Simulation summary

harmonic transition-state theory on optB88-vdW//rev-vdW-DF2 predicts that the HCl* → Cl* + H* step on Al-terminated RuAl(100) carrying a preadsorbed chlorine density of 5.6 per nm² (simulation cell of 1.07 nm² in the surface plane) (remark: the same calculation in rev-vdW-DF2 missed its lab check on clean surfaces' barriers; the search may have missed a lower arrangement of the layer; any barrier to entering the layer is left out) has a log10 of the reactive sticking coefficient at 300 °C, neglecting site blocking by the layer of 0.0.
detailed balance with unit sticking on rev-vdW-DF2 predicts that the cyclo[CH$_2$CH$_2$CH$_2$CH$_2$CH$_2$CH$_2$CH$_2$CH$_2$] surface species on platinum (111) (remark: this method missed its lab check on binding energies) has a log10(k$_d$/s⁻¹) for desorption at 200 °C of 7.6, a log10(k$_d$/s⁻¹) for desorption at 300 °C of 9.2 and a log10(k$_d$/s⁻¹) for desorption at 400 °C of 10.2.
r2SCAN meta-GGA gives interstitial Cl in Ti2AlC (space group P63/mmc) (under 1 bar each of HCl and H2, if no compound forms) (remark: not checked against measurements) a log10 of the equilibrium concentration of dissolved Cl in atoms per host atom at 100 °C of -28.6, a log10 of the equilibrium concentration of dissolved Cl in atoms per host atom at 400 °C of -18.4 and a log10 of the equilibrium concentration of dissolved Cl in atoms per host atom at 800 °C of -13.5.
r2SCAN meta-GGA predicts that an In atom (bonded to 5 O; to 6 O without the defect; 2.44 Å from the defect) at an O vacancy (charge +2; the missing O was bonded to 3 In; nearest metals In at 2.2 Å, In at 2.4 Å, In at 2.7 Å, Zn at 2.9 Å and In at 3.4 Å) in a-InZnO (In:Zn = 5:1) (remark: not checked against measurements; a learned potential made the glass; without the cell's charged background, about 0.2 eV higher per unit of positive charge; with the core hole its sign may differ) has an initial-state contribution to the In 1s binding energy shift from the average over In atoms in the defect-free film of 0.22 eV and an initial-state In 1s core-level binding energy shift relative to the same atom in the defect-free structure of 0.78 eV.
LAK on r²SCAN geometries predicts that an O atom (bonded to 3 In and 1 Ga; 3.16 Å from the defect) at an O vacancy (charge 0; the missing O was bonded to 1 In and 2 Ga; nearest metals Ga at 1.5 Å, Ga at 1.8 Å, In at 2.9 Å, In at 2.9 Å and Zn at 3.2 Å) in amorphous oxide with a metal composition of In:Ga:Zn = 1:2:1 (remark: such values missed their lab check; a learned potential made the glass) has a C_Q (e²qQ/h) of ¹⁷O of 3.02 MHz.
r²SCAN+rVV10 gives the band of the Ga-O stretch of O bonded to Ga and Ti (mixed with the Ti-O stretch of OH bonded to Ga and Ti; Ti-Cl stretch of Cl bonded to Ti; one mode per cell) at the reacting site after the step O-H* + TiCl4 → O-TiCl3* + HCl on amorphous InGaZnO$_4$ with a surface OH density of 6.9 nm⁻² (lateral cell size 1.2 nm²) (remark: such values missed their lab check in r2SCAN+rVV10; one small patch, and a learned potential made the glass; the product may have lower forms) a harmonic vibrational frequency of 471 1/cm and a harmonic wavenumber ν̃ of the deuterated analogue (D instead of H) of 457 1/cm.
r²SCAN molecular dynamics gives the recoil ejection of O from the surface of reconstructed bare monoclinic ZrO$_2$(001) (outward normal impulse on an outermost oxygen atom bound to the surface via 2 zirconium neighbors, recoil energy 10.22 eV, one trajectory in a 1.07 nm² simulation cell at 0 K) a PE gain (t = 67.15 fs) of 9.25 eV and a PE gain (t = 84.96 fs) of 9.36 eV.
HSE06 hybrid DFT predicts that a complex of Hf-site Ta and O-site S (TaHf–SO) in monoclinic hafnium oxide (charge 0, spin 1/2, on the O site with 3 Hf at a mean 2.08 Å, about C1 symmetry, nucleus: Hf with 7 O at 2.04 to 2.23 Å, 3.49 Å from the atom with the most spin) (remark: hardly checked against measurements for such a metal; the isotropic part lacks core polarization) has an isotropic component of the ¹⁷⁷Hf hyperfine tensor of 13.5 MHz and a ¹⁷⁷Hf anisotropic hyperfine parameter b (A∥ = a + 2b) of -0.45 MHz.